DFT results

Within ωB97M-V/SMD//B3LYP-D4 with no outer waters, aqueous [Ru(C3H3O4)(H2O)4]⁺ (octahedral, singlet, ligand bound by 2 carboxyl O, protonated at carboxyl O; ligand, in any protonation state: malonate) is found to have a lowest Ru–O(carboxyl) Wiberg bond index of 0.32, a maximum Ru–O(carboxyl) Wiberg bond index (WBI) of 0.37, a smallest Ru–O(water) Wiberg bond index (WBI) of 0.26 and a maximum ruthenium–water bond order (Wiberg) of 0.29.